First-principles data

PBEsol ΔSCF on r²SCAN+rVV10 geometries run on fluorinated (-111) face of monoclinic-phase HfO2 carrying 18.3 fluorine atoms per square nanometer, surface Hf atom (bonded to 4 F and 4 O; 2.3 Å below the adsorbate-free surface's top heavy atom) beside intact adsorbed MeOH, surface coverage 0.76 nm⁻² (remark: its lab check passed, but had no case like this; the surface is metastable, as it has a lower form; its calibration, in a metal, may not carry over; a bond of the surface opens; less sure for a transition metal in a compound) finished: Hf 4f7/2 binding energy (referenced to the vacuum level of the adsorbate-free surface, calibrated to one measured line) = 24.33 eV